Compound & Space group & System & Method & Remark & Result \\
\hline
rhombohedral NiCo2HfO6 & R3 & +2.4% biaxial strain parallel to (0001) & AM05 & - & largest on-site spin moment 1.392 μB \\
rhombohedral InGaAl5Sb7 & R3m & - & LDA & doubtful: it includes the strain energy of another functional's geometry & E_form -0.16 eV/atom \\